DFT results

1. Sm2Tl (space group Pmmn): r2SCAN electrons per atom (filled shells, Sm 5d) 2.1, band centre from the Fermi level (filled shells, Sm 5d) -1.29 eV, electrons per atom (filled shells, Tl 6s) 1.3, band centre from the Fermi level (filled shells, Tl 6s) -6.72 eV, electrons per atom (filled shells, Tl 6p) 2.4, band centre from the Fermi level (filled shells, Tl 6p) -1.46 eV
2. ThCe3O8 (space group Pm-3m, no. 221): r2SCAN formation energy -3.8 eV per atom
3. Ru5CrTa2B2 (space group P4/mbm, no. 127), 99Ru Mössbauer spectrum: r2SCAN mean isomer shift against Ru metal -0.10 mm/s
4. YYbGe2O7 (space group C2, no. 5): HSE06 calculated band gap 5.1 eV
5. AuCuPt (space group I4mm, no. 107): r2SCAN absorption of a small sphere in water (400 to 700 nm) 19 μm²/μm³, absorption of a small sphere in water (700 to 1350 nm) 4.6 μm²/μm³
6. TcLi2I6 (space group R-3, no. 148): r²SCAN+rVV10 distance to the next valence band of its spin 0.03 eV
7. Na3Rh2VS6 (space group C2/m): r²SCAN shifted to the HSE06 gap calculated onset above band gap 0.19 eV, onset of direct absorption at 10 per μm 2.76 eV, direct absorption at 589 nm 0.00 per μm, efficiency of an ideal solar cell 0.5 μm thick by direct absorption 15.8 %
8. AlCu (space group C2/m, no. 12): r2SCAN (remark: metallic, and in good metals electrons carry most of the heat) electronic thermal conductivity by Wiedemann Franz at 300 K 110 W/(m K), bulk over shear modulus 2.27, longitudinal sound speed 6.02 km/s, transverse sound speed 3.17 km/s, mean sound speed 3.55 km/s, Debye temperature 448 K, minimum lattice thermal conductivity 1.2 W/(m K)
9. Ba2Sn2S5 (space group C2/m), 119Sn Mössbauer spectrum: r²SCAN+rVV10 isomer shift against CaSnO3 or SnO2 (Sn) 2.48 mm/s, quadrupole splitting (Sn) 1.61 mm/s, field gradient Vzz (Sn) -18.7 ×10²¹ V/m², field gradient's asymmetry (Sn) 0.48
10. Sn5Zn6Sr3 (space group Pmmn, no. 59): r2SCAN plasma frequency 3.57 eV, rms Fermi velocity 5.91 ×10⁵ m/s, resistivity times mean free path 25.2 ×10⁻¹⁶ Ω m², lowest plasma frequency 1.93 eV, highest plasma frequency 4.29 eV, resistivity times mean free path along best axis 18.0 ×10⁻¹⁶ Ω m²
11. Ga2CuRh4Ni (space group P4/mmm, no. 123): r2SCAN permittivity at 633 nm (ε1) -4.5, permittivity at 633 nm (ε2) 25
12. Cr2Fe3P6TeO24 (space group R3, no. 146): HSE06 calculated band gap 1.4 eV
13. CoTi4Sb2 (space group I4/mcm, no. 140), 121Sb Mössbauer spectrum: r2SCAN isomer shift against InSb (Sb) 1.11 mm/s, quadrupole coupling (Sb) -2.70 mm/s, field gradient Vzz (Sb) 6.16 ×10²¹ V/m², field gradient's asymmetry (Sb) 0.35
14. Rh2GeAs (space group Pmn21, no. 31): r2SCAN mean Bader charge (Rh) -0.27 e, mean Bader charge (Ge) 0.45 e, mean Bader charge (As) 0.08 e
15. TlNaF2 (space group P4/nmm, no. 129): HSE06 calculated band gap 4.0 eV
16. Na2HPO4·H2O (space group P-1, no. 2): r2SCAN electron mass (at 18° from the normal to the ab plane) 0.50 m_e, electron mass (at 21° from b) 0.51 m_e, electron mass (at 26° from a) 0.52 m_e
17. C13H12AgN3S2 (space group P-1, no. 2): r²SCAN+rVV10 elastic constant (C11) 23.5 GPa, elastic constant (C12) 13.0 GPa, elastic constant (C13) 9.6 GPa, elastic constant (C22) 23.7 GPa, elastic constant (C23) 8.9 GPa, elastic constant (C33) 20.1 GPa
18. HfSr2O4 (space group I41/acd, no. 142): r²SCAN + SOC valence spin splitting 0.00 meV, valence spin splitting coefficient α 0.00 eV Å, conduction spin splitting 0.00 meV, conduction spin splitting coefficient α 0.00 eV Å
19. TlRb3F6 (space group I4/mmm, no. 139): r2SCAN electron effective mass 0.67 electron masses
20. C19H16F4O (space group P-1): r²SCAN+rVV10 volume 10 Å³ per atom
21. CaZn6Al (space group P4/mmm): r2SCAN interband ε2 (3 eV) 13, interband ε2 (5 eV) 3.3
22. Rb2Li2US4 (space group C2/m): r²SCAN+rVV10 sizes of spin moments (with spin-orbit coupling, U) 1.76 μB
23. Pd7La3Si4 (space group C2/m, no. 12): r2SCAN electrons per atom (filled shells, La 5d) 2.2, band centre from the Fermi level (filled shells, La 5d) -2.82 eV, electrons per atom (filled shells, La 4f) 0.2, band centre from the Fermi level (filled shells, La 4f) -2.26 eV, electrons per atom (filled shells, Pd 4d) 9.2, band centre from the Fermi level (filled shells, Pd 4d) -3.48 eV
24. Y4SbPTe2 (space group P2/m, no. 10): r²SCAN+rVV10 mean Bader charge (Y) 1.72 e, mean Bader charge (Sb) -1.86 e, mean Bader charge (P) -2.12 e, mean Bader charge (Te) -1.45 e